First-principles data

According to r2SCAN+rVV10, triclinic TlTeS in P1, #1 has a density ρ of 6.68 g/cm³, an E_hull (compound itself excluded from the hull) of 32 meV per atom and a cohesion energy of 2.84 eV atom⁻¹. At the HSE06+D3 level, orthorhombic HfSnO4 in Cmmm, #65 shows a total magnetic moment per atom of 0.00 μB per atom. At the a photodiode's simulation (drift-diffusion, with HSE06's gap and AMSET on r2SCAN's bands) level, orthorhombic BaTeS3 in Pnma, #62 shows a photodiode 3 dB bandwidth of 3.55 GHz, an efficiency-bandwidth product of 2.535 GHz, a saturation current density J_sat of 1705.9 A/cm² and a QE at 405 nm of 71 %. At the optB86b-vdW level, trigonal Mg2PbBi2 in P-3m1, #164 shows a density ρ of 7.19 g/cm³ and an E_hull (compound itself excluded from the hull) of 6 meV per atom. At the r2SCAN level, tetragonal HfNiAg in I4mm, #107 shows a modulus of rigidity (G) of 57 GPa and an elastic modulus of 152 GPa. According to r2SCAN, triclinic Cu3Ta2O8 in P-1, #2 has a maximum local magnetic moment of 0.68 Bohr magnetons, a J_s of 0.00 T and a lowest energy among non-FM spin configurations, referenced to FM of -9 meV per magnetic atom. At the r2SCAN+rVV10 level, cubic ordered MgSe0.75S0.25 in P-43m, #215 shows a density ρ of 3.04 g/cm³, an E_hull (compound itself excluded from the hull) of 34 meV per atom and a cohesion energy of 3.80 eV atom⁻¹. According to BSE on r2SCAN, hexagonal Na3Y3(BO3)4 in P6_3mc, #186 has a linear dichroism at the O 1s absorption edge of 1.37 Mb and a BSE depth of the lowest-energy O K-edge XAS peak below the CBM of 0.4 eV.